DFT results

According to LDA, In2BSbAs2 (Imm2) (+1% uniaxial strain along [100]) has a D(E) averaged from about 0.2 eV below to about 0.2 eV above EF of 0.119 states/eV per atom.
At the LDA level, Li2CdSn (Fm-3m, No. 225) shows a D(E) averaged from about 0.2 eV below to about 0.2 eV above EF of 0.307 states/eV per atom, an average vF of 9.906 10⁵ m/s, a polycrystalline shear modulus in the Voigt-Reuss-Hill approximation of 26.29 GPa, an E_VRH of 67.01 GPa, an elastic modulus C11 of 61.66 GPa and an elastic modulus C12 of 43.46 GPa.
At the PBEsol+SOC level, VPdS2 (P-6m2, No. 187) shows a D(E) averaged from about 0.2 eV below to about 0.2 eV above EF of 0.628 states/eV per atom.
At the LDA level, Ta4Pd3Au (Pm, No. 6) (+0.5% biaxial strain in the (100) plane) shows a D(E) averaged from about 0.2 eV below to about 0.2 eV above EF of 0.690 states/eV per atom.
At the LAK level, OsRuFe2P4 (Pm, No. 6) shows a D(E) averaged from about 0.2 eV below to about 0.2 eV above EF of 0.269 states/eV per atom, a spin polarisation of the electronic states near the Fermi level of 0.89 % and a highest spin moment of any atom of 0.703 Bohr magnetons.
At the v2-sregTM level, Pt2Ge3Se5 (R-3m, No. 166) (at 6 GPa) (remark: doubtful) shows a D(E) averaged from about 0.2 eV below to about 0.2 eV above EF of 0.404 states/eV per atom.
At the HSE06 level, Au3Li7 (C2/m, No. 12) shows a D(E) averaged from about 0.2 eV below to about 0.2 eV above EF of 0.286 states/eV per atom.
According to HSE06, HfZnGa (P63/mmc) has a D(E) averaged from about 0.2 eV below to about 0.2 eV above EF of 0.267 states/eV per atom.
According to PBEsol, La2Pd3CuSi4 (P-4m2, No. 115) (remark: doubtful) has a D(E) averaged from about 0.2 eV below to about 0.2 eV above EF of 0.475 states/eV per atom.
According to HSE06, In3SnBi (P2_1/m, No. 11) (remark: doubtful) has a D(E) averaged from about 0.2 eV below to about 0.2 eV above EF of 0.239 states/eV per atom.
According to rSCAN, CaLiGa3 (I-4m2, No. 119) (-4.5% uniaxial strain along [100]) has a D(E) averaged from about 0.2 eV below to about 0.2 eV above EF of 0.329 states/eV per atom.
At the PBEsol level, hexagonal tantalum heminitride (P-31m, No. 162) (-1.5% biaxial strain in the (0001) plane) shows a D(E) averaged from about 0.2 eV below to about 0.2 eV above EF of 0.346 states/eV per atom and a mean in-plane stress σ∥ (positive = tensile) of -7.331 GPa.